Simulation summary

| formula | theory | defect level above the VBM [eV] | hole capture barrier height [eV] | log10 of the hole-capture rate coefficient [cm³/s] | DLTS T_max [K] |
|---|---|---|---|---|---|
| Ca-doped AlN | VASP (PBE+U) | 1.197 | 0.219 | -7.63 | 575 |